First-principles data

Compound; Symmetry; System; Method; Remark; Result; experiment
cubic FePd7; Fm-3m; nickel dopant on an iron site (Ni_Fe), 1 of 4 replaced; HSE06; -; substitution energy 1.0 eV; -
tetragonal Ti2Rh9Zn; P4/mmm; neutral antisite titanium on the zinc sublattice (Ti_Zn), vs. pure elements, 48 atoms/cell; PBEsol; -; formation energy -2.2 eV; -
trigonal Hf3ZrBi2As2; P3m1; (11-20) slab, 3.9 Å slab; r2SCAN; -; surface energy per unit area 0.9 J m-2; -
trigonal Mg3Y3Ag2Zn; P31m; neutral antisite magnesium on the silver sublattice (Mg_Ag), supercell of 27 atoms; r2SCAN; -; N(E) within ~0.4 eV of E_F 0.716 states/eV per atom; -
tetragonal Nb5W4Mo; P4/mmm; (101) slab, 6.3 Å slab; HISS; -; work function Φ 3.9 eV; -
tetragonal Np2Se5; P4_2/nmc; (001) slab, 5.2 Å slab; optB86b-vdW+SOC; doubtful: the k-mesh, or the interpolation on it, may be too coarse; maximum atom-resolved spin moment 3.244 μB; -
monoclinic MoB; P2_1/m; -; r2SCAN; -; "ρ 8.580 g cm⁻³; nearest-neighbor distance averaged over all atoms 2.083 Å; average distance from Mo to its 7 nearest neighbors 2.354 Å"; MoB (phase not stated): density = 8.65 g/cm³ (293 K)
tetragonal Ru4FeIr4; I4/mmm; (101) slab, 6.8 Å slab; PBEsol; -; "N(E) within ~0.2 eV of E_F 1.275 states/eV per atom; spin polarization near E_F 1.80 %; maximum atom-resolved spin moment 2.468 μB"; -
tetragonal NbNiAl2; P4/mmm; -; r2SCAN; -; "N(E) within ~0.2 eV of E_F 0.426 states/eV per atom; Fermi-surface average of v_F 4.539 10⁵ m/s"; -
rhombohedral In4AlN2As3; R3m; (11-20) slab, 5.9 Å slab; r2SCAN; -; surface energy per unit area 0.6 J m-2; -
monoclinic Mg2Zn2STe3; Pm; neutral missing tellurium atom (v_Te) (site 2 of 3), vs. pure elements, 32 atoms/cell; HSE06; doubtful: it includes the strain energy of another functional's geometry; formation energy 3.4 eV; -
orthorhombic Ni3Sn2Sb; Cmcm; -; EV93; -; N(E) within ~0.4 eV of E_F 0.483 states/eV per atom; -
CuCoS2; R-3m; (11-20) surface, 11.6 Å film; PBEsol; -; ionization energy 5.4 eV; -
cubic YB6; Pm-3m; (110) slab, 5.8 Å slab; r2SCAN; -; surface energy per unit area 2.9 J m-2; -
B2 MnPd; Pm-3m; In substituting for Pd, 1 in 16; PET-OMat-S (machine-learned potential); not the ground state; substitution energy 1.0 eV; -
tetragonal NiPt3Si4Ge4; P4/mmm; -; r2SCAN; -; "length of lattice vector a 4.100 Å; lattice parameter c 11.66 Å; ρ 8.866 g cm⁻³; nearest-neighbor distance averaged over all atoms 2.487 Å; average distance from Ni to its 8 nearest neighbors 2.400 Å; average distance from Pt to its 8 nearest neighbors 2.559 Å"; -
tetragonal V4AgS8; I-4m2; (001) slab, 4.8 Å slab; r2SCAN+D3(BJ); doubtful: the reference from which the result counts may be unsound; surface energy per unit area 0.3 J m-2; -
tetragonal AgSn2; I4/mmm; neutral antisite tin on the silver sublattice (Sn_Ag), 27-site supercell, μ_Ag at the Ag-rich limit; PBEsol; -; formation energy 0.3 eV; -
monoclinic Pd8Au; C2/m; -; PBEsol; -; mean atomic volume 15 Å³/atom; -
monoclinic NiFe2Se4; C2/m; (001) slab, 5.2 Å slab; PBEsol; -; "nearest-neighbor distance averaged over all atoms 2.205 Å; separation of the film's two opposite outermost atomic planes 4.258 Å; shortest interatomic distance 2.169 Å"; -
tetragonal Y2Co2Zn; P4/mbm; neutral antisite cobalt on the yttrium sublattice (Co_Y), supercell of 30 atoms; LDA; -; "N(E) within ~0.4 eV of E_F 1.081 states/eV per atom; spin polarization near E_F -20.46 %; total spin moment per cell 5.724 μB; maximum atom-resolved spin moment 1.658 μB"; -
beta-U2N3; -; (0001) slab, 11.3 Å slab; rVV10; -; surface energy per unit area 1.4 J m-2; -
trigonal Hf3TiSe4Te4; P3m1; tantalum dopant on a hafnium site (Ta_Hf) (next to 3 Se and 3 Te), 1 of 9 replaced; LDA; -; N(E) within ~0.4 eV of E_F 0.421 states/eV per atom; -
rhombohedral Y8Ge3SbTe4; R-3m; neutral nitrogen at an interstitial site (N_i), supercell of 32 atoms; TASK; -; N(E) within ~0.4 eV of E_F 0.130 states/eV per atom; -